At the DD-PBE0 on HSE06 geometries level, the (F_O + Al_Ge) complex in α-quartz germanium oxide (No. 152) (charge +1, spin 1/2, about C1 symmetry, nucleus: Ge with 4 O at 1.73 to 1.75 Å, 4.03 Å from the atom with the most spin) (remark: HSE06, which gave the structure, may spread the hole too far) shows a CQ(⁷³Ge) of 11.4 MHz and a N↑ − N↓ in the atom's Voronoi cell of -0.001 electrons.